{"compound": "Hf1 O3 Zn1", "space_group": "#148", "method": "SevenNet-0 (machine-learned potential)", "elastic constant C44 [GPa]": 24.17, "largest normal-mode wavenumber at the simulation cell's Brillouin-zone center [cm-1]": 634.1, "Hill-averaged Poisson ratio": 0.402, "polycrystalline P-wave velocity [km s⁻¹]": 4.934, "aggregate shear-wave velocity V_S [km s⁻¹]": 2.001, "Debye temperature (elastic) [K]": 295.8}
{"compound": "Cl6 Ge1 Sc1 Tl1", "space_group": "#149", "method": "PET-OMat-S (machine-learned potential)", "elastic constant C44 [GPa]": 5.83, "Hill-averaged Poisson ratio": 0.347, "polycrystalline P-wave velocity [km s⁻¹]": 2.739, "aggregate shear-wave velocity V_S [km s⁻¹]": 1.325, "Debye temperature (elastic) [K]": 140.5}
{"compound": "Au2 Ge2 Sr1", "space_group": "#129", "method": "PET-OMat-S (machine-learned potential)", "elastic constant C44 [GPa]": 17.67, "Hill-averaged Poisson ratio": 0.373, "polycrystalline P-wave velocity [km s⁻¹]": 3.147, "aggregate shear-wave velocity V_S [km s⁻¹]": 1.414, "Debye temperature (elastic) [K]": 168.8}
{"compound": "La1 Rh4 Sc5", "space_group": "#123", "method": "DFT (PBEsol)", "elastic constant C44 [GPa]": 47.72, "Hill-averaged Poisson ratio": 0.304, "polycrystalline P-wave velocity [km s⁻¹]": 4.735, "aggregate shear-wave velocity V_S [km s⁻¹]": 2.513, "Debye temperature (elastic) [K]": 315.9}
{"compound": "Br2 H1 K1", "space_group": "#140", "method": "PET-MAD-S 1.6 (machine-learned potential)", "elastic constant C44 [GPa]": 5.92, "Hill-averaged Poisson ratio": 0.256, "polycrystalline P-wave velocity [km s⁻¹]": 2.846, "aggregate shear-wave velocity V_S [km s⁻¹]": 1.629, "Debye temperature (elastic) [K]": 178.1}
{"compound": "Co8 Fe1", "space_group": "#139", "method": "PET-OMat-S (machine-learned potential)", "elastic constant C44 [GPa]": 128.9, "Hill-averaged Poisson ratio": 0.286, "polycrystalline P-wave velocity [km s⁻¹]": 5.718, "aggregate shear-wave velocity V_S [km s⁻¹]": 3.129, "Debye temperature (elastic) [K]": 467.6}
{"compound": "L10 AuCu", "space_group": "#123", "method": "EAM (force field)", "elastic constant C44 [GPa]": 60.36, "Hill-averaged Poisson ratio": 0.376, "polycrystalline P-wave velocity [km s⁻¹]": 3.348, "aggregate shear-wave velocity V_S [km s⁻¹]": 1.495, "Debye temperature (elastic) [K]": 206.3}
{"compound": "C3 Ge4 Si1", "space_group": "#121", "method": "DFT (PBEsol)", "elastic constant C44 [GPa]": 135.2, "excess enthalpy over a mechanical mixture of I4̄2m Si₅C₃ and I4̄2m Ge₅C₃ [meV per atom]": 68.76, "Hill-averaged Poisson ratio": 0.203, "empirical Vickers hardness estimate [GPa]": 16.27, "polycrystalline P-wave velocity [km s⁻¹]": 7.445, "aggregate shear-wave velocity V_S [km s⁻¹]": 4.542}
{"compound": "Y5IrZn4", "space_group": "P4/mmm", "method": "SevenNet-l3i5 (machine-learned potential)", "elastic constant C44 [GPa]": 29.65, "Hill-averaged Poisson ratio": 0.338, "polycrystalline P-wave velocity [km s⁻¹]": 3.917, "aggregate shear-wave velocity V_S [km s⁻¹]": 1.939, "Debye temperature (elastic) [K]": 229.8}
{"compound": "FeCo2Pt", "space_group": "I-4m2", "method": "PET-OMat-S (machine-learned potential)", "elastic constant C44 [GPa]": 108.4, "Hill-averaged Poisson ratio": 0.267, "polycrystalline P-wave velocity [km s⁻¹]": 4.509, "aggregate shear-wave velocity V_S [km s⁻¹]": 2.542, "Debye temperature (elastic) [K]": 363.6}
{"compound": "Ga2 La1 Sc1", "space_group": "#225", "method": "DFT (PBEsol)", "elastic constant C44 [GPa]": 63.51, "Hill-averaged Poisson ratio": 0.260, "polycrystalline P-wave velocity [km s⁻¹]": 4.482, "aggregate shear-wave velocity V_S [km s⁻¹]": 2.552, "Debye temperature (elastic) [K]": 301.6}
{"compound": "Hf1 Nb2 Sn2 Zr1", "space_group": "#42", "method": "PET-OMat-S (machine-learned potential)", "elastic constant C44 [GPa]": 32.98, "Hill-averaged Poisson ratio": 0.361, "polycrystalline P-wave velocity [km s⁻¹]": 4.389, "aggregate shear-wave velocity V_S [km s⁻¹]": 2.046, "Debye temperature (elastic) [K]": 247.5}
{"compound": "Nb1 Ni1", "space_group": "#129", "method": "MACE-MPA-0 (machine-learned potential)", "elastic constant C44 [GPa]": 65.12, "Hill-averaged Poisson ratio": 0.358}
{"compound": "Cu4 Ni4 Zn1", "space_group": "#139", "method": "PET-OMat-S (machine-learned potential)", "elastic constant C44 [GPa]": 95.74, "Hill-averaged Poisson ratio": 0.323, "polycrystalline P-wave velocity [km s⁻¹]": 5.328, "aggregate shear-wave velocity V_S [km s⁻¹]": 2.724, "Debye temperature (elastic) [K]": 403.2}
{"compound": "Cd4 Hg1 Se5", "space_group": "#160", "method": "MACE-MPA-0+D3(BJ) (machine-learned potential)", "elastic constant C44 [GPa]": 9.39, "Hill-averaged Poisson ratio": 0.386, "polycrystalline P-wave velocity [km s⁻¹]": 3.117, "aggregate shear-wave velocity V_S [km s⁻¹]": 1.345, "Debye temperature (elastic) [K]": 147.1}
{"compound": "Ag6 Pt7", "space_group": "#166", "method": "PET-OMat-S (machine-learned potential)", "elastic constant C44 [GPa]": 15.99, "Hill-averaged Poisson ratio": 0.393, "polycrystalline P-wave velocity [km s⁻¹]": 3.546, "aggregate shear-wave velocity V_S [km s⁻¹]": 1.489, "Debye temperature (elastic) [K]": 193.2}
{"compound": "As2 Ga4 P1 Sb1", "space_group": "#82", "method": "PET-OMat-S (machine-learned potential)", "elastic constant C44 [GPa]": 47.48, "Hill-averaged Poisson ratio": 0.229, "empirical Vickers hardness estimate [GPa]": 5.774, "polycrystalline P-wave velocity [km s⁻¹]": 4.698, "aggregate shear-wave velocity V_S [km s⁻¹]": 2.785, "Debye temperature (elastic) [K]": 316.3}
{"compound": "Ag1 Co2 Cu1", "space_group": "#139", "method": "MACE-MPA-0 (machine-learned potential)", "elastic constant C44 [GPa]": 65.39, "Hill-averaged Poisson ratio": 0.352}
{"compound": "O8 Sr6 Zr1", "space_group": "#225", "method": "DFT (PBEsol)", "elastic constant C44 [GPa]": 55.84, "Hill-averaged Poisson ratio": 0.240}
{"compound": "Rh2 Sn4 Zn1", "space_group": "#166", "method": "PET-OMat-S (machine-learned potential)", "elastic constant C44 [GPa]": 22.22, "Hill-averaged Poisson ratio": 0.386, "polycrystalline P-wave velocity [km s⁻¹]": 3.669, "aggregate shear-wave velocity V_S [km s⁻¹]": 1.581, "Debye temperature (elastic) [K]": 190.9}
{"compound": "TaWN", "space_group": "P31m", "method": "MACE-MPA-0 (machine-learned potential)", "elastic constant C44 [GPa]": 116.4, "Hill-averaged Poisson ratio": 0.333, "polycrystalline P-wave velocity [km s⁻¹]": 4.984, "aggregate shear-wave velocity V_S [km s⁻¹]": 2.493, "Debye temperature (elastic) [K]": 354.1}
{"compound": "Cd4 Hg1 S2 Se3", "space_group": "#160", "method": "PET-MAD-S 1.6+D3(BJ) (machine-learned potential)", "elastic constant C44 [GPa]": 12.24, "Hill-averaged Poisson ratio": 0.382, "polycrystalline P-wave velocity [km s⁻¹]": 3.542, "aggregate shear-wave velocity V_S [km s⁻¹]": 1.547, "Debye temperature (elastic) [K]": 173.1}
{"compound": "In2 Mg1 Rh3", "space_group": "#164", "method": "PET-OMat-S (machine-learned potential)", "elastic constant C44 [GPa]": 64.42, "Hill-averaged Poisson ratio": 0.283, "polycrystalline P-wave velocity [km s⁻¹]": 4.953, "aggregate shear-wave velocity V_S [km s⁻¹]": 2.726, "Debye temperature (elastic) [K]": 356.4}
{"compound": "Ti4SnTe8", "space_group": "F-43m", "method": "DFT (PBEsol)", "elastic constant C44 [GPa]": 29.56, "maximum local spin moment [μ_B]": 0.455, "Hill-averaged Poisson ratio": 0.270, "polycrystalline P-wave velocity [km s⁻¹]": 3.611, "aggregate shear-wave velocity V_S [km s⁻¹]": 2.026, "Debye temperature (elastic) [K]": 222.9}
{"compound": "Co1 Fe6", "space_group": "#166", "method": "MEAM (force field)", "elastic constant C44 [GPa]": 71.11, "Hill-averaged Poisson ratio": 0.306, "polycrystalline P-wave velocity [km s⁻¹]": 6.098, "aggregate shear-wave velocity V_S [km s⁻¹]": 3.226, "Debye temperature (elastic) [K]": 473.4}
{"compound": "Cl1 Cs1 H1 Rb1", "space_group": "#160", "method": "SevenNet-l3i5 (machine-learned potential)", "elastic constant C44 [GPa]": 7.56, "Hill-averaged Poisson ratio": 0.028, "polycrystalline P-wave velocity [km s⁻¹]": 2.112, "aggregate shear-wave velocity V_S [km s⁻¹]": 1.472, "Debye temperature (elastic) [K]": 143.7}
{"compound": "La2Ir3Ni", "space_group": "R-3m", "method": "SevenNet-l3i5 (machine-learned potential)", "elastic constant C44 [GPa]": 33.87, "largest normal-mode wavenumber at the simulation cell's Brillouin-zone center [cm-1]": 202.2, "Hill-averaged Poisson ratio": 0.372, "polycrystalline P-wave velocity [km s⁻¹]": 3.897, "aggregate shear-wave velocity V_S [km s⁻¹]": 1.761, "Debye temperature (elastic) [K]": 222.7}
{"compound": "C2 N5 Ti7", "space_group": "#166", "method": "GFN1-xTB (tight binding)", "elastic constant C44 [GPa]": 105.8, "Hill-averaged Poisson ratio": 0.301}
{"compound": "Ga2 Pt4 Sr1", "space_group": "#136", "method": "MACE-MPA-0 (machine-learned potential)", "elastic constant C44 [GPa]": 48.67, "Hill-averaged Poisson ratio": 0.347, "polycrystalline P-wave velocity [km s⁻¹]": 3.783, "aggregate shear-wave velocity V_S [km s⁻¹]": 1.833, "Debye temperature (elastic) [K]": 233.4}
{"compound": "Br2 Ca2 F1 H1", "space_group": "#115", "method": "optB88-vdW", "elastic constant C44 [GPa]": 22.13, "Hill-averaged Poisson ratio": 0.225, "polycrystalline P-wave velocity [km s⁻¹]": 3.990, "aggregate shear-wave velocity V_S [km s⁻¹]": 2.377, "Debye temperature (elastic) [K]": 289.0}
{"compound": "Ir2 Mg1 Zn6", "space_group": "#166", "method": "PET-OMat-S (machine-learned potential)", "elastic constant C44 [GPa]": 47.60, "Hill-averaged Poisson ratio": 0.301, "polycrystalline P-wave velocity [km s⁻¹]": 4.500, "aggregate shear-wave velocity V_S [km s⁻¹]": 2.400, "Debye temperature (elastic) [K]": 327.6}
{"compound": "Ni8 Ti1", "space_group": "#139", "method": "MEAM (force field)", "elastic constant C44 [GPa]": 120.9, "Hill-averaged Poisson ratio": 0.319, "polycrystalline P-wave velocity [km s⁻¹]": 5.677, "aggregate shear-wave velocity V_S [km s⁻¹]": 2.926, "Debye temperature (elastic) [K]": 435.3}